Computed values

Q: What does PBEsol give for YCuOSe (P4/nmm)?
A: The elastic constant C13 is 62.24 GPa, the elastic constant C33 is 113.6 GPa, the elastic constant C44 is 31.07 GPa, the Poisson's ratio (Hill average) is 0.305, the longitudinal speed of sound in a polycrystal is 4.781 km/s and the transverse speed of sound in a polycrystal is 2.530 km/s.